Simulation summary

* (0001)-oriented wurtzite Al$_{0.67}$Sc$_{0.33}$N between shorted (110)-oriented tungsten electrodes, 10 cation layers, cation-ordered alloy with the minority species in zigzag chains, body-centered cubic W strained into lattice match with the film, sharp-interface monodomain model: TASK on r2SCAN+rVV10 geometries (remark: the same calculation in r2SCAN+rVV10 missed its lab check; includes any change in the interface's bonding) electron barrier with polarization pointing away from the electrode minus that with it pointing toward the electrode -0.56 eV
* (11$\bar{2}$0) surface of α-AlF$_3$, reaction AlI* + F* + HI(g) → AlI2* + HF(g) at a top Al atom (originally bonded to 5 F), cell area 1.39 nm²: RPBE//r2SCAN+rVV10 (remark: not checked against measurements; a state may be metastable) reaction energy of the ligand's uptake 1.25 eV
* one adsorbed magnesium atom at a step with a triangular microfacet (B type) on the (111) surface of aluminum: RPBE (remark: the same calculation in r2SCAN+rVV10 missed its lab check on barriers) diffusion barrier for hops on the terrace above the step 0.056 eV, activation energy for adatom hopping along the foot of the step 0.250 eV, E$_a$ for step descent by hopping (initial state at the upper step edge) 0.076 eV, ESB for a descending hop (descent transition state relative to terrace transition state) 0.092 eV, descent saddle-point energy for the exchange mechanism, relative to the upper-edge adsorption site 0.041 eV, Ehrlich-Schwoebel (ES) barrier, exchange mechanism, as descent saddle minus terrace saddle 0.057 eV
* gaseous NbF4(NEtMe), name: (ethylmethylamido)tetrafluoroniobium: PBE0-D3(BJ)//ωB97X-D3(BJ) (remark: not checked against measurements; the ion is at best metastable) adiabatic ionization energy (AIE) 8.60 eV
* P_In defect near the interface between Al$_2$O$_3$ and In-terminated InP(001), 0.4 Å into the InP from interface 1, the upper cation-terminated (001) face of InP against Al2O3, at a site bonded to 3 O + 2 P, Fermi level at the VBM of InP, against black P and tetragonal In: DFT-HSE06 (remark: one site in one model; a charge may be bound only by the small cell; a hybrid's energy for a metal is a doubtful reference; not checked against measurements) formation energy, charge state 0 1.86 eV
* HfZrO$_4$ in Pc, monoclinic, Si$_\text{Hf}$–V$_\text{O}$ center, polar o-phase, alternating Hf/Zr (001) layers, q = 0, 3-coordinate O site, defect point group C1: HSE06 at r2SCAN's lattice (remark: the structure may be metastable in r2SCAN) interatomic distance d_Si–O from the defect Si, averaged over 2 adjacent O atoms 1.700 Å
* 4H-SiC, Cl$_\text{C}$–Sc$_\text{Si}$ center, 4H polytype, charge +1, spin 1/2, on the quasi-cubic site of C and the quasi-cubic site of Si, about Cs symmetry, nucleus: Si with 4 C at 1.87 to 1.90 Å, 3.15 Å from the atom with the most spin, mean of 2 alike: r2SCAN on HSE06 geometries (remark: the isotropic part lacks core polarization) ²⁹Si isotropic hf coupling (A$_{xx}$ + A$_{yy}$ + A$_{zz}$)/3 -29.3 MHz, ²⁹Si dipolar hyperfine coupling T (A∥ = a$_{iso}$ + 2T) -1.65 MHz
* am-Ga$_2$O$_3$, Ga atom (bonded to 5 O at 1.91 to 2.14 Å), undefected host, quenched structure no. 5: r2SCAN with semicore states (remark: such values missed their lab check; a learned potential made the glass) ⁷¹Ga quadrupole coupling C_Q (eQV_zz/h) 17.2 MHz
* CH$_2$C* → CH$_2$* + C* on Ir(100): optB88-vdW//rev-vdW-DF2 (remark: not checked against measurements) reaction energy for separately adsorbed reactants and products -0.09 eV
* amorphous indium gallium oxide with an atomic In:Ga ratio of 1:1, H atom (of a hydroxyl; nearest O at 1.004 and 1.64 Å; its O has Ga at 1.94 Å (which has 4 O), In at 2.28 Å (6 O), In at 2.40 Å (4 O)) at interstitial H (charge -1; as a hydroxyl; nearest metals Ga at 2.3 Å, Ga at 2.6 Å, In at 2.6 Å, Ga at 2.6 Å and In at 2.7 Å): LAK on r2SCAN geometries (remark: such values missed their lab check, which had only other elements; a learned potential made the glass; metals trap two of the electrons, and in HSE06 such forms are almost never as stable as charge +1; includes a lasting rearrangement of the glass) NQCC C_Q for ²H 0.177 MHz, quadrupolar asymmetry parameter η$_Q$ 0.07
* O vacancy with added H near the amorphous Al$_2$O$_3$/amorphous SiO$_2$ interface, 1.7 Å into the a-SiO$_2$ from interface 1: DFT-HSE06 (remark: one site in one model; the passivant doesn't stay bonded at the defect; not checked against measurements) E$_{bind}$ of H (isolated-atom reference, positive = stable against loss of the atom), E$_F$ at the amorphous Al$_2$O$_3$ VBM 4.79 eV
* extra O atom at an interstitial site near the amorphous HfO$_2$/amorphous InGaZnO$_4$ interface, 0.8 Å into the amorphous InGaZnO4 from interface 2, bonded to 1 Hf + 1 In + 1 O at charge +1, bonded to 1 Ga + 2 Hf at charge -2: DFT-HSE06 (remark: one site in one model; one charge is only metastable; the glass itself may hold the carrier; includes a wider rearrangement of the stack; the defect moves or rebonds away from this site; its depth differs with its charge; this method missed its lab check; includes rebonding) mass-weighted atomic displacement on charge capture or emission, ΔQ (0/-1) 25.1 amu^½ Å